Calculated properties

According to HSE06 on r²SCAN geometries, an O atom (bonded to 1 Ga and 2 Zn; 2.82 Å from the defect) at an O vacancy holding two H (charge 0; as two H on metals; the missing O was bonded to 2 Ga and 1 Zn; nearest metals Ga at 1.8 Å, Zn at 2.0 Å, Zn at 3.0 Å, Zn at 3.1 Å and Ga at 3.2 Å) in amorphous GaZnO_x (Ga/Zn = 1/1) (remark: such values missed their lab check; a learned potential made the glass; includes a lasting rearrangement of the glass) has a ¹⁷O quadrupole coupling C_Q (eQV_zz/h) of 4.26 MHz.
According to binary-encounter-Bethe (BEB) theory on G0W0 levels//ωB97X-D3(BJ), gaseous InF (name: indium monofluoride) (remark: this method missed its lab check) has a peak value of the total electron ionisation cross-section Q$_{ion}$ of 5.59 Å².